Task: estimate the optB88-vdW result for FeCoPt2 (Cmmm).
Answer: density of states within about 0.4 eV of the Fermi level 1.001 states/eV per atom, spin polarisation near the Fermi level -48.97 % and largest spin moment on one atom 2.949 μB

Task: estimate the optB88-vdW result for CoTi2O4 (Fd-3m) (on the lattice of CoCr2O4).
Answer: density of states within about 0.4 eV of the Fermi level 0.673 states/eV per atom, spin polarisation near the Fermi level -58.71 % and largest spin moment on one atom 2.089 μB

Task: estimate the PBE result for Pt8In2P (P4/mmm).
Answer: density of states within about 0.4 eV of the Fermi level 0.399 states/eV per atom

Q: What does rVV10 give for SnMoS2Se2 (P3m1)?
A: The density of states within about 0.4 eV of the Fermi level is 0.278 states/eV per atom.

Q: What does PBEsol give for Ba2FeTeO6 (P4/mmm) (P4/mmm order with 33% unlike pairs)?
A: The density of states within about 0.4 eV of the Fermi level is 0.245 states/eV per atom, the spin polarisation near the Fermi level is -45.04 %, the largest spin moment on one atom is 3.433 μB and the energy relative to the Fm-3m order is 38.00 meV/atom.

Task: estimate the PBE result for ordered SnS1.25Se0.5Te0.25 (Cm) (remark: doubtful).
Answer: density of states within about 0.4 eV of the Fermi level 0.113 states/eV per atom

Task: estimate the PW91 result for MnFeIn4O8 (F-43m) (biaxial ε∥ = -1%, (001) plane) (remark: not the ground state; doubtful).
Answer: density of states within about 0.4 eV of the Fermi level 0.225 states/eV per atom and spin polarisation near the Fermi level -90.27 %

Task: estimate the PBEsol result for TaNb7C8 (P2/m) (+1% biaxial strain in the (001) plane).
Answer: density of states within about 0.4 eV of the Fermi level 0.360 states/eV per atom, energy relative to the unstrained cell 4.102 meV/atom and mean in-plane stress, positive in tension 6.021 GPa

Task: estimate the PBEsol result for Ti3NbCo8 (R3m) (biaxial ε∥ = -1.5%, (11-20) plane) (remark: doubtful).
Answer: density of states within about 0.4 eV of the Fermi level 1.392 states/eV per atom

Task: estimate the PBEsol result for Sc2Fe3Ga (P63/mmc).
Answer: density of states within about 0.4 eV of the Fermi level 0.930 states/eV per atom, spin polarisation near the Fermi level -20.29 % and largest spin moment on one atom 1.604 μB

Q: What does PBE give for Al4HfZrC5 (R3m) (uniaxial ε_[11-20] = +1.5%, ε⊥ = 0)?
A: The density of states within about 0.4 eV of the Fermi level is 0.156 states/eV per atom, the energy relative to the unstrained cell is 3.028 meV/atom and the uniaxial stress, positive in tension is 5.436 GPa.

Q: What does r²SCAN give for EuVSe4 (I41/amd) (remark: doubtful)?
A: The density of states within about 0.4 eV of the Fermi level is 0.708 states/eV per atom and the spin polarisation near the Fermi level is 80.15 %.